Calculated properties

amorphous SiO2 with 4.1 OH per nm², HfCl4 adsorbed on a full inhibitor layer of butanoic acid (bound by nPrCOOH + OH* → C4H7O2* + H2O; 3.4 per nm²), less one molecule per cell,, 1.45 nm² cell, gas at 10 Pa; transition-state theory on r²SCAN+rVV10 (remark: not checked against measurements; one patch of a glass that a learned potential made; the slab has a lower form; with estimated vibrations); log10 of the equilibrium fractional coverage by the intact molecule at 250 °C, ignoring reactions: 0.0